Computed values

Crystal	Functional	Remark	Dielectric constant κ (static)
a-Hf20.5Al19.7O38.3N21.5	r2SCAN meta-GGA	a learned potential made the glass	16.9
a-Te-S-Ge-In (31 at.% S, 18 at.% Ge and 16 at.% In, balance Te)	r2SCAN meta-GGA	a learned potential made the glass	20.2
a-Te-Ge (37 at.% Ge, balance Te)	r2SCAN meta-GGA	a learned potential made the glass	25.9
a-Al21.9La18.7O56.4N3	r2SCAN meta-GGA	a learned potential made the glass	16.4